aluminum in Fm-3m, no. 225, Mo solute by RPBE on r2SCAN geometries (remark: the same calculation in r2SCAN missed its lab check on differences between solutes) -> equilibrium activation enthalpy of vacancy-assisted diffusion, with its most stable site as the zero of energy 2.70 eV
W in Pm-3n, dissolved Nb by PBEsol on r2SCAN geometries (remark: the same calculation in r2SCAN missed its lab check on differences between solutes) -> equilibrium activation enthalpy of vacancy-assisted diffusion, with its most stable site as the zero of energy 6.66 eV
Cu in Fm-3m, dissolved Cd by PBEsol on r2SCAN geometries (remark: the same calculation in r2SCAN missed its lab check on differences between solutes) -> equilibrium activation enthalpy of vacancy-assisted diffusion, with its most stable site as the zero of energy 1.82 eV
osmium in P6₃/mmc, no. 194, Rh solute by PBEsol on r2SCAN geometries (remark: the same calculation in r2SCAN missed its lab check on differences between solutes) -> equilibrium activation enthalpy of vacancy-assisted diffusion, with its most stable site as the zero of energy 6.55 eV
hafnium in P6₃/mmc, no. 194, Pd solute by r²SCAN (remark: this method missed its lab check on differences between solutes) -> equilibrium activation enthalpy of vacancy-assisted diffusion, with its most stable site as the zero of energy 3.20 eV
tantalum in Im-3m, no. 229, Y solute by r²SCAN (remark: this method missed its lab check on differences between solutes; may not be converged with the cell's size; this route is in doubt) -> equilibrium activation enthalpy of vacancy-assisted diffusion, with its most stable site as the zero of energy 3.08 eV
titanium in P6₃/mmc, no. 194, Hf solute by optB86b-vdW on r2SCAN geometries (remark: the same calculation in r2SCAN missed its lab check on differences between solutes; this route is in doubt) -> equilibrium activation enthalpy of vacancy-assisted diffusion, with its most stable site as the zero of energy 2.61 eV